Computed values

r2SCAN+rVV10 predicts that the etch step (*Ge)2GeBr2 → the surface without it + GeBr2(g) (GeBr2 leaving; once the site has reacted with 1 HBr) on Ge(111), with one Br on each top Ge atom (1.25 nm² cell) (remark: includes the strain of a crowded layer) has a Ge-Ge distance at the transition state (a bond that the reaction breaks, shorter of two) of 2.97 Å and a Ge-Ge distance at the transition state (a bond that the reaction breaks, longer of two) of 2.99 Å.